{"compound": "(001) Ti₆Ru₅Ir surface", "space_group": "#71", "system": "12.9-Å-thick slab", "method": "r2SCAN meta-GGA", "mean distance to the nearest neighbour [Å]": 2.595, "distance between the film's outermost nuclei [Å]": 11.00, "shortest distance between two atoms [Å]": 2.486}